[PBEsol] monoclinic Hf₀.₅Zr₀.₅O₂, space group P21/c, doped with strontium (3.12% of cation sites) and containing 1.56% compensating oxygen vacancies, zero stress, one Zr₁₆Hf₁₅SrO₆₃ special quasirandom structure (SQS) (remark: not checked against measurements): shortest axis of the pseudocubic unit cell = 5.124 Å, length of the middle pseudocubic axis = 5.207 Å, maximum pseudocubic lattice parameter = 5.297 Å
[r2SCAN+rVV10] silicon (100) surface in the 2×1 reconstruction with one hydrogen atom at each end of every dimer, etch step (*Si)2(*SiH)SiF + HF(g) + H2O(g) → (*Si)2SiF2 + *SiH2 + H2O(g) (HF breaking the Si-Si dimer bond, with H2O as the proton's relay; biaxially strained by +2%), A_cell = 1.23 nm²: Si–F distance of the newly created bond at the product geometry = 1.60 Å, Si–H distance of the newly created bond at the product geometry = 1.48 Å
[TASK] H interstitial near the amorphous Al₂O₃/amorphous InGaZn₄O₇ interface, 6.9 Å deep in the amorphous InGaZn₄O₇ measured from interface #2, number of bonds: 1 to O for charge +1 e, 1 to In and 1 to Zn for charge -1 e (remark: one site in one model; the glass itself may hold the carrier; includes a wider rearrangement of the stack; the same calculation in HSE06 missed its lab check): trap energy ET − EV for the +1/-1 transition, with respect to the a-InGaZn₄O₇ valence band = 2.08 eV
[transition-state theory on HSE06-D3(BJ)//r2SCAN+rVV10] amorphous SiO2 with 4.1 OH per nm², reaction [C8H11O2Si]* + Ru(tmm)(CO)3 → [C8H11O2Si]Ru(tmm)(CO)2* + CO (Ru(tmm)(CO)3 = tricarbonyl(trimethylenemethane)ruthenium) at a full inhibitor layer of trimethoxy(phenyl)silane (bound by SiPh(OMe)3 + H* → SiC8H11O2* + CH4O; 2.1 per nm²), 1.45 nm² cell, gas at 10 Pa (remark: not checked against measurements; an unconfirmed saddle; one patch of a glass that a learned potential made; the slab has a lower form; with estimated vibrations): log10 of the net rate per site in s⁻¹ at 150 °C, for this reaction in the absence of competing ones = -16.3, log10 of the net rate per site in s⁻¹ at 250 °C, for this reaction in the absence of competing ones = -13.5, log10 of the net rate per site in s⁻¹ at 350 °C, for this reaction in the absence of competing ones = -11.6